DFT results

When S on the O site (S_O) in sapphire (alumina) (neutral charge state) is calculated with PBEsol, the on-site IFC of S (softest axis) is 11.8 eV/Å², the middle eigenvalue of the on-site force-constant matrix of S is 27.8 eV/Å² and the on-site force constant of S along the stiffest direction is 38.3 eV/Å².
We ran HSE06 on S on the C site (S_C) in 4H-silicon carbide in P6_3mc (polytype 4H, h site of the C sublattice, defect charge +2) and found that its on-site IFC of S (softest axis) is 20.0 eV/Å², its middle eigenvalue of the on-site force-constant matrix of S is 20.3 eV/Å² and its on-site force constant of S along the stiffest direction is 20.3 eV/Å².
When S on the As site (S_As) in GaAs (gallium arsenide) (net charge +1 e) is calculated with PBEsol, the isotropic on-site force constant of S is 6.7 eV/Å².
When S on the O site (S_O) in bromellite (beryllium oxide) (neutral charge state) is calculated with PBEsol, the on-site IFC of S (softest axis) is 25.0 eV/Å², the middle eigenvalue of the on-site force-constant matrix of S is 25.0 eV/Å² and the on-site force constant of S along the stiffest direction is 25.1 eV/Å².